First-principles data

LDA predicts that a sheet of WMoS₂Te₂ (space group Cm) (1L nanosheet) has an electron affinity of 3.87 eV.

PBE+D3(BJ) predicts that the MgO (001) surface (t_film = 10.5 Å) has an electron affinity of 1.56 eV. Experimentally, MgO (Fm-3m) has an electron affinity of 1.2 eV.

LDA gives a sheet of MoSeTe (space group Pnma) (1L nanosheet) an electron affinity of 4.02 eV.

HSE06@PBE gives the Ge₂STe (010) surface (space group Cm) (t_film = 8.1 Å) an electron affinity of 3.80 eV.

r2SCAN gives the Ge-III (001) surface (9.0 Å film with H-terminated surfaces) an electron affinity of 3.72 eV.

PBE+D3(BJ) gives a sheet of Sb₂Te₃ (space group R-3m) (1L nanosheet) an electron affinity of 4.14 eV.

PBE gives the (001) surface of rock-salt MgSe (space group Fm-3m) (10.9 Å film) an electron affinity of 3.50 eV.

PBEsol gives the high-temperature tetragonal NbPO₅ (100) surface (t_film = 12.9 Å) an electron affinity of 5.40 eV.

BLYP predicts that the SnSi₃ (100) surface (space group Pmn2₁) (10.1 Å film with H-terminated surfaces) has an electron affinity of 3.30 eV.

PBE+D3(BJ) gives a sheet of Ga₂TeSe (space group Cm) (2L) (remark: doubtful) an electron affinity of 4.07 eV.

HSE06+D3(BJ) predicts that the (11-20) surface of CuPt-ordered InGaSb2 (space group R3m) (6.7 Å film) has an electron affinity of 4.41 eV.

PBE+D3(BJ) gives a sheet of HfSSe (space group R3m) (2L) (remark: doubtful) an electron affinity of 5.84 eV.

RPBE gives the (010) surface of Ga2Al2P3As (space group Cm) (7.8 Å film) an electron affinity of 3.77 eV.

PBE gives the Sr₂MgWO₆ (100) surface (space group I4/m) (t_film = 11.1 Å) an electron affinity of 3.54 eV.

PBE+D3(BJ) gives the (001) surface of SnGeSi (space group C2/m) (10.6 Å film, hydrogen-capped) an electron affinity of 3.83 eV.

LDA gives the (11-20) surface of CdHgSTe (space group R3m) (8.7 Å film) an electron affinity of 4.48 eV.